Calculated properties

When the reaction O(g) → O(surface) on Ge(111) surface with each top-layer Ge bonded to one H, after 0.8 O/nm² are adsorbed (surface area of 1.25 nm² per cell) is calculated with HSE06//r2SCAN+rVV10 (remark: r2SCAN+rVV10 missed its lab check on metals), the mean energy of reaction for building up this coverage from zero is -5.16 eV.